crystal, symmetry, case, theory, remark, result
Hf2InN, R3m, -, PET-OMat-S (machine-learned potential), -, ΔE_f -1.0 eV atom⁻¹
N2TiV3, No. 74, -, PET-OMAD-S (machine-learned potential), -, frequency of the highest optical mode at Γ in the computed cell 722.9 1/cm
alpha-Co2Si, -, "point defect Li(Co) (site 1 of 2), 1/16 substitution", r²SCAN, -, average DOS within approximately ±0.4 eV of the Fermi level 0.651 states/eV per atom; degree of spin polarisation around E_F -27.46 %; net spin magnetic moment per cell 9.792 Bohr magnetons; maximum local spin moment 1.179 Bohr magnetons
GaMg6Sn, No. 123, "point defect C(i)⁰, 32-atom supercell, referenced to the pure elements", HSE, doubtful: it includes the strain energy of another functional's geometry, defect formation energy 0.7 eV